Computed values

Crystal & Symmetry & Theory & Remark & Total energy with respect to the P-4m2 configuration with 100% unlike-atom pairs [meV/atom] \\
\hline
Ca$_{2}$MgPbGe$_{2}$ & I-4, no. 82 & r2SCAN+SOC & doubtful: it includes the strain energy of another functional's geometry & 56.67 \\